{"formula": "freestanding (111)-oriented Hf₀.₅Zr₀.₅O₂ thin film 6 cation layers thick, cut from the ferroelectric orthorhombic Pca2_1 phase", "case": "polar axis c, Hf and Zr in alternate planes, with 1 × (OH⁻ added on the positive face and H⁺ added on the negative face), doped with 2 Gd for Hf and 1 O vacancy per 45 Å² cell, dopants in the outermost cation layer at the polarization's positive face", "xc": "r²SCAN+rVV10", "remark": "not checked against measurements; includes a lasting rearrangement of the host", "solution energy E_sol referenced to C-type Gd₂O₃ and monoclinic HfO₂ [eV per Gd]": -0.951}
{"formula": "freestanding (001)-oriented antipolar Pbca HfO₂ thin film with a thickness of 6 cation layers", "case": "hkl for a 10.0 × 5.2 × 5.0 Å cell, adsorbate-free, 2 Hf → Gd substitution + 1 O vacancy per 52 Å² cell, Gd in cation layer 2 (surface = 1)", "xc": "PBEsol on r²SCAN+rVV10 geometries", "remark": "not checked against measurements; includes a move of the O vacancy to the surface", "solution energy E_sol referenced to C-type Gd₂O₃ and monoclinic HfO₂ [eV per Gd]": -0.004, "vacuum-level step change ΔΔE_vac (doped minus undoped, dopant side minus opposite side) [eV]": 0.03}